First-principles data

Within r2SCAN molecular dynamics, the Hf primary knock-on atom (PKA) in HfO2 (monoclinic baddeleyite, a < b < c, β = 99°, bonded to 7 O, 192-atom supercell at 0 K, recoil along [-1 -0.09 0.02], 47° from pointing at a bonded neighbour, impact parameter 0.8 Å to the O atom 3.5 Å ahead) (remark: this method missed its lab check in oxides; from the kinematics of one head-on collision with a free atom) is found to have a threshold H ion energy for any lasting displacement damage of 2200 eV, a threshold He ion energy for any lasting displacement damage of 572 eV, a threshold B ion energy for any lasting displacement damage of 228 eV, a threshold F ion energy for any lasting displacement damage of 141 eV, a threshold Ar ion energy for any lasting displacement damage of 82.1 eV and a threshold As ion energy for any lasting displacement damage of 58.9 eV.
Within r2SCAN molecular dynamics, the W primary knock-on atom (PKA) in WS2 (2H stacking, CN = 6 (S), N = 150 atoms, T = 0 K, lattice from r2SCAN+rVV10, recoil tilted ~3° from [-1010], 38° from the vector to a bonded atom, impact parameter b = 1.5 Å for the S 1.9 Å downrange) (remark: not checked against measurements; may be off, as a trajectory didn't conserve energy well; from the kinematics of one head-on collision with a free atom) is found to have a threshold H ion energy for any lasting displacement damage of 1430 eV, a threshold He ion energy for any lasting displacement damage of 373 eV, a threshold B ion energy for any lasting displacement damage of 148 eV, a threshold F ion energy for any lasting displacement damage of 91.6 eV, a threshold Ar ion energy for any lasting displacement damage of 53.0 eV and a threshold As ion energy for any lasting displacement damage of 37.8 eV.
Within r2SCAN molecular dynamics, the As primary knock-on atom (PKA) in InGaAs2 (CuAu-ordered ZB, first shell 2 Ga and 2 In, 144 atoms per supercell, 0 K, recoil direction roughly 3° from [1-1-1], 66° off the closest bond, b = 2.3 Å from the As atom 3.7 Å downstream) (remark: not checked against measurements; from the kinematics of one head-on collision with a free atom) is found to have a threshold H ion energy for any lasting displacement damage of 198 eV, a threshold He ion energy for any lasting displacement damage of 54.0 eV, a threshold B ion energy for any lasting displacement damage of 23.6 eV, a threshold F ion energy for any lasting displacement damage of 16.1 eV, a threshold Ar ion energy for any lasting displacement damage of 11.5 eV and a threshold As ion energy for any lasting displacement damage of 10.4 eV.